At the vdW-DF-cx level, MgTiPd (space group P4/nmm) shows a density of states within about 0.4 eV of the Fermi level of 0.617 states/eV per atom.
According to optPBE-vdW, Co8Ge5Si3 (space group R3) has a density of states within about 0.4 eV of the Fermi level of 0.552 states/eV per atom.